First-principles data

crystal & system & method & remark & electron affinity [eV] \\
\hline
zirconium nitride chloride & 2D sheet & GGA-PBEsol & - & 4.67 \\
CaSnF2I2 & sheet & GGA-PBEsol & doubtful & 3.68 \\